Computed values

formula; case; theory; remark; valence band maximum at the Γ point with respect to the top-surface vacuum level [eV]; contribution of layer 1 from the bottom to the valence band maximum [%]; contribution of layer 2 from the bottom to the valence band maximum [%]; vacuum-aligned CBM at fractional position 0.56 along Γ→K (top-side vacuum reference) [eV]; fraction of the CBM state localized on layer 1 from the bottom [%]; fraction of the CBM state localized on layer 2 from the bottom [%]
a parallel bilayer of WSe2 in AbA BcB stacking; under a vertical pressure of 2 GPa, sites lettered from the bottom, anions in capitals; rev-vdW-DF2 with spin-orbit coupling; not checked against measurements; -5.080; 46; 54; -4.031; 63; 37